compound	space group	system	theory	result
Zr6CO2	P-31m	-	r2SCAN	net magnetic moment 0.00 μB/atom
NaBa4Lu3H6O6	I4/mmm, #139	-	r2SCAN	net magnetic moment 0.00 μB/atom
orthorhombic molybdenum trioxide	-	-	G0W0@r2SCAN (with r2SCAN's spin-orbit coupling added)	calculated least direct gap by G0W0 with spin-orbit coupling 4.72 eV; calculated excess of the least direct gap over the band gap by G0W0 with spin-orbit coupling 0.97 eV
Mg22Ti6O27	Cmmm, #65	-	r2SCAN	bulk modulus 176 GPa
BaSrBe4N4	P4/mmm, #123	-	HSE06	calculated band gap 1.91 eV
nickel monophosphide	P63/mmc, #194	(11-21) face, NM calculation	r2SCAN	surface energy 1.04 J/m2
RhAlSb	F-43m, #216	-	PBEsol	shear modulus 33 GPa; Young's modulus 90 GPa
Zn6Ti13O32	P2/m, #10	-	HSE06	formation energy -2.73 eV/atom
TaWCN	Pmm2, #25	single copper impurity atom	r2SCAN	heat of solution of Cu 2.30 eV; heat of solution of Cu at saturation 2.30 eV; change of volume by one atom of Cu -2.0 Å³; excess of the heat at saturation over that from the element 0.00 eV
Ca4Cu2Te3	P-3m1, #164	-	PBEsol	formation energy -1.08 eV/atom
Pd3Pb3Bi4	R-3, #148	-	r2SCAN+rVV10	volume 26.5 Å³/atom
Pt3CuSn4	P-3m1, #164	(10-12) face	r2SCAN	work function 4.57 eV